| compound | symmetry | functional | result |
|---|---|---|---|
| WNiP2 | Pmn21 | r2SCAN meta-GGA | modulus of rigidity 103 GPa; E 255 GPa |
| orthorhombic BInO$_{4}$Zn | Pnma | r2SCAN+rVV10 | density 5.68 g/cm³; decomposition energy ΔE$_{d}$ (compound minus competing phases) 46 meV per atom; atomisation energy per atom 5.25 eV/atom |
| cubic HfMn$_{2}$O$_{7}$ | Pa$\bar{3}$ | HSE06 hybrid DFT | theoretical direct gap E$_{g}$^dir 2.65 eV |
| monoclinic FeInLa$_{2}$O$_{6}$ | P2$_{1}$/c | HSE06 hybrid DFT | maximum local magnetic moment 4.04 Bohr magnetons; saturation magnetic polarisation J$_{s}$ 0.00 T; ferromagnetic stabilization energy relative to the lowest competing magnetic order -11 meV per magnetic atom |
| tetragonal CdO$_{2}$Zn(201) | P4$_{1}$2$_{1}$2 | r2SCAN meta-GGA | surface energy σ 0.9 J m-2 |
| triclinic Bi$_{31}$GdO$_{16}$Se$_{32}$ | P1 | r2SCAN+rVV10 | theoretical VBM–CBM gap 0.9 eV |
| Ca3In2S4 | P-3m1 | r2SCAN+rVV10 | modulus of rigidity 32 GPa; E 78 GPa |
| monoclinic Au$_{3}$Hf$_{4}$K$_{3}$Na$_{2}$O$_{12}$ | C2/m | r2SCAN meta-GGA | magnetic moment 0.0 Bohr magnetons per atom |
| monoclinic F$_{21}$H$_{16}$In$_{2}$KMgN$_{4}$Zn$_{6}$ | C2 | HSE06 hybrid DFT | theoretical VBM–CBM gap 4.7 eV |
| hexagonal Hf$_{2}$Mo$_{3}$N$_{6}$(11$\bar{2}$3) | P6$_{3}$/mcm | r2SCAN meta-GGA | work function Φ 3.3 eV |
| orthorhombic AsGaSi(010) | Imm2 | r2SCAN meta-GGA | IP 5.1 eV |
| orthorhombic NbW$_{3}$ | Cmcm | r2SCAN meta-GGA | average volume per atom 16 Å³ per atom |